Q: What does HISS give for a freestanding sheet of B7N4P3 (No. 8) (1-layer slab)?
A: The theoretical minimum direct energy gap is 2.593 eV.

Task: estimate the r2SCAN meta-GGA result for a freestanding sheet of GaAlSe3.
Answer: E_vac − E_CBM 4.33 eV

Q: What does N12 give for the (010) surface of In4Sn5 (C2/m) (9.6 Å film) (remark: doubtful)?
A: The D(E) averaged from about 0.2 eV below to about 0.2 eV above EF is 0.438 states/eV per atom.

Q: What does vdW-DF-C09 give for a slab cut parallel to the (100) plane of Fe2RhAu (~8 Å thick ({110} of the parent tetragonal lattice))?
A: The workfunction is 4.60 eV.

Task: estimate the r2SCAN meta-GGA result for the (100) facet of Pt2AuGa2 (No. 127) (d_slab = 11.1 Å).
Answer: D(E) averaged from about 0.2 eV below to about 0.2 eV above EF 0.286 states/eV per atom

Q: What does HSE06 hybrid DFT give for the S_O defect (site 1 of 5) in InVO4-I (1 of 32 replaced)?
A: The unit-cell parameter a is 10.42 Å, the b lattice parameter is 9.545 Å, the c lattice constant is 7.106 Å, the ⟨dNN⟩ at the dopant site is 2.195 Å and the change in average atomic volume is 3.420 %.

Task: estimate the WC result for a neutral H vacancy (6-fold site) in a sheet of LaH2Cl (72-atom cell) (remark: doubtful).
Answer: ionization energy 4.65 eV

Q: What does r2SCAN meta-GGA give for S substituting for Cl in Tl3ClBr2 (C2/m) (1 in 5) (remark: doubtful)?
A: The ΔE_sub is 2.53 eV.